- ScGeTe4 in Cmc21: Boltzmann equation in r2SCAN+rVV10 (remark: without scattering by electrons; metallic, and in good metals electrons carry most of the heat; the lattice part leaves out scattering by electrons, so may be too high) ratio of maximum to minimum directional lattice thermal conductivity at room temperature from the Boltzmann transport equation with the r2SCAN functional 6.14, κ_lat along the lowest-conductivity axis (T = 300 K, r2SCAN+rVV10) 0.612 W/m·K, lattice thermal conductivity (κxx + κyy + κzz)/3 at room temperature (r2SCAN, BTE) 1.85 W/m·K
- trigonal ordered CdSe0.8S0.2 in P3m1: Boltzmann equation in r2SCAN+rVV10 ratio of maximum to minimum directional lattice thermal conductivity at room temperature from the Boltzmann transport equation with the r2SCAN functional 1.25, lattice thermal conductivity along the least conductive direction at room temperature (BTE, r2SCAN) 3.84 W/m·K, r2SCAN+vdW average phonon linewidth-to-frequency ratio at room temperature 2.4 %, lattice thermal conductivity (κxx + κyy + κzz)/3 at room temperature (r2SCAN, BTE) 4.47 W/m·K
- tetragonal CrGeO4 in I41md: Boltzmann equation in r2SCAN (remark: without scattering by electrons or spins) ratio of maximum to minimum directional lattice thermal conductivity at room temperature from the Boltzmann transport equation with the r2SCAN functional 1.30, lattice thermal conductivity along the least conductive direction at room temperature (BTE, r2SCAN) 24.70 W/m·K, average κL (r2SCAN, 300 K) 27.2 W/m·K
- tetragonal Sr2Sc2Ge2O in I4/mmm: Boltzmann equation in r2SCAN (remark: without scattering by electrons; metallic, and in good metals electrons carry most of the heat; the lattice part leaves out scattering by electrons, so may be too high) ratio of maximum to minimum directional lattice thermal conductivity at room temperature from the Boltzmann transport equation with the r2SCAN functional 3.24, lattice thermal conductivity along the least conductive direction at room temperature (BTE, r2SCAN) 2.60 W/m·K, average κL (r2SCAN, 300 K) 6.48 W/m·K